Compound & Case & Method & Remark & Result \\
\hline
otherwise H-covered Si0.5Ge0.5(001)-2×1, strained to the lattice of Si (−2.0%) & reaction SiH2Cl2(g) → SiH2Cl* + Cl* (dissociative adsorption) at the two atoms of one dimer (bare Si and bare Si), 2.36 nm² cell & rev-vdW-DF2//r2SCAN+rVV10 & not checked against measurements; one random arrangement of the alloy & E_ads before reaction (negative = bound) -0.37 eV; E(product) − E(separated reactants) -2.15 eV \\
α-cristobalite SiO2(101) with 4.9 single Si-OH groups per nm² & reaction B-O-H* + HfCl4 → B-O-HfCl3* + HCl (next cycle's ligand exchange; following O-H* + BCl3 → O-BCl2* + HCl and then O-BCl2* + H2O → O-BCl(OH)* + HCl and then O-BCl(OH)* + H2O → O-B(OH)2* + HCl; the grafted B is bonded to one O of the surface), 1.63 nm² cell & r2SCAN+rVV10 & not checked against measurements & E_ads before reaction (negative = bound) -1.11 eV; reaction energy ΔE, separated reactants → separated products -0.09 eV; E_rxn at the most stable site found (separated products vs. separated reactants) -0.35 eV; E_rxn with the gaseous product still adsorbed, relative to the separated reactants -0.68 eV; ΔE_des of the gaseous product 0.59 eV \\
clean silicon (001) 2×1 surface with SB steps of the rebonded type & reaction PH3(g) → PH2* + H* (dissociative adsorption) at two neighbouring rebonded atoms at a step's foot (bare Si and bare Si), 4.73 nm² cell & RPBE//r2SCAN+rVV10 & not checked against measurements; other bonds change too; the steps were kept buckled, though a level form with spins is lower in some methods & E_ads before reaction (negative = bound) -0.79 eV \\
otherwise H-terminated 4H-SiC(0001) with bilayer steps & reaction C2H4(g) → C2H4* (addition to dangling bonds; one C atom bonds to the bare site) at a bare C atom at a step's edge, a neighbouring C bears H, 2.62 nm² cell & ωB97M-V//r2SCAN+rVV10 with a CCSD(T) cluster correction & not checked against measurements & E_ads before reaction (negative = bound) -0.29 eV; E(product) − E(separated reactants) -0.51 eV \\